DFT results

According to r2SCAN+rVV10, CsAg2BiS3 [P21/c] has a bulk modulus of 33 GPa.